We ran DFT (r2SCAN) on CuCdHgAs2O8 (P1, triclinic) (remark: doubtful: the cell and its end members may not have kept one structure) and found that its alloy formation enthalpy from the P-1 parent compounds CuCd2As2O8 and CuHg2As2O8 is 7.176 meV per atom.